DFT results

| Crystal | Symmetry | System | Functional | Remark | Conduction-band effective mass [m_0] |
|---|---|---|---|---|---|
| CsTlPdSe$_2$ | Imm2, orthorhombic | - | PBEsol | - | 0.55 |
| PbHfS$_3$ | R3c, rhombohedral | -2.4% (0001) biaxial strain | r²SCAN | - | 0.40 |
| In6Al3GaP10 | Pm | -3% biaxial strain in the (100) plane | HSE06 | - | 0.38 |
| C$_6$H$_6$I$_2$N$_2$O | P-1, triclinic | - | HSE06+D3 | - | 2.95 |
| Hg$_2$MgZn$_3$S$_6$ | Pm, monoclinic | - | r²SCAN | - | 0.16 |
| Ra$_2$SH$_2$ | I4/mmm, tetragonal | - | r²SCAN | - | 0.38 |
| Hg2SnGeP4 | I-4 | - | HSE06 | - | 0.05 |
| C2N2S3 | Pnma | on the lattice of C2N2Se3 | rVV10 | - | 0.87 |
| TlPbSbBr$_6$ | P312, trigonal | - | r²SCAN | doubtful | 0.60 |
| Cs2TlAlCl6 | Fm-3m | -0.75% biaxial strain in the (111) plane | TASK | doubtful | 0.48 |
| CoCu$_3$C$_6$N$_6$ | P-31m, trigonal | - | revTPSS | - | 2.04 |
| C$_6$H$_7$NO$_3$ | P2$_1$/m, monoclinic | - | rVV10 | - | 2.95 |